DFT results

HSE06 run on V_O + 2 H near the a-HfO₂/a-SiO₂ interface, 5.5 Å into the a-SiO₂ from interface 1 (remark: one site in one model; a metastable level; the passivant doesn't stay bonded at the defect; its depth differs with its charge; this method missed its lab check) finished: transition level above valence band of amorphous HfO2 (+4/+3) = 2.19 eV, transition level above valence band of amorphous HfO2 (+2/+1) = 4.99 eV